Calculated properties

O (Cmcm); r2SCAN+D3(BJ); min. optical phonon freq. at Γ (imag. as negative): 90.05 cm⁻¹
LuYO4 (Cm); PET-OMat-S+D3(BJ) (machine-learned potential); min. optical phonon freq. at Γ (imag. as negative): 121.6 cm⁻¹; mean phonon thermal conductivity κ_ph at a temperature of 300 K: 13.38 W m-1 K-1; average lattice thermal conductivity of the isotopically pure crystal at room temperature: 13.38 W m-1 K-1